Computed values

* PtBeSe3 (P3m1, No. 156): r2SCAN+rVV10 volume 19.7 Å³ per atom